PbMnO4 (P2_1/c) by PBE+U => cell parameter a 6.910 angstrom, lattice constant b 7.554 angstrom, c-axis lattice parameter 8.754 angstrom, conventional unit-cell parameter β 126.4 deg
Ni (nickel) (Fm-3m) by PBE => cell parameter a 3.516 angstrom, volumetric mass density 8.966 g/cm3, mean NN distance 2.487 angstrom, smallest separation between any nickel atom and another atom 2.487 angstrom; vs expt.: a = 3.524 Å (fcc), density = 8.9 g/cm³ (fibre)
YAlO3 (R-3), +0.5% biaxial strain in the (0001) plane by PBEsol => cell parameter a 5.232 angstrom, c-axis lattice parameter 14.25 angstrom, volumetric mass density 4.833 g/cm3, mean NN distance 1.972 angstrom, shortest center-to-vertex distance in the O coordination polyhedron 1.922 angstrom, maximum first-shell O–neighbour separation r_max 2.173 angstrom; vs expt.: unstrained YAlO3 (perovskite, Pnma): density = 5.37 g/cm³ (single crystal)
InAlO3 (R32) by PBEsol => cell parameter a 5.184 angstrom, c-axis lattice parameter 13.59 angstrom, volumetric mass density 5.977 g/cm3, mean NN distance 1.972 angstrom